DFT results

compound  space group  theory  result
orthorhombic Nb3Rh2Ir3  Immm  r2SCAN meta-GGA  nearest neighbours (Nb–Rh) 2.69 Å; nearest neighbours (Nb–Ir) 2.75 Å
orthorhombic Sc3Pd  Cmcm  r2SCAN meta-GGA  magnetisation 0.21 T; spin polarisation at Fermi level 32 %
orthorhombic Ti4VRu3  Pmmm  r2SCAN meta-GGA  field gradient Vzz (V) -2.40 ×10²¹ V/m²; field gradient's asymmetry (V) 0.23; quadrupole coupling size (V) 3.02 MHz; highest NQR line (V) 0.643 MHz
Nd2MoTe3O12  Pnma  r2SCAN+rVV10  field gradient Vzz (Mo) -6.67 ×10²¹ V/m²; field gradient's asymmetry (Mo) 0.82; quadrupole coupling size (Mo) 3.55 MHz; highest NQR line (Mo) 0.968 MHz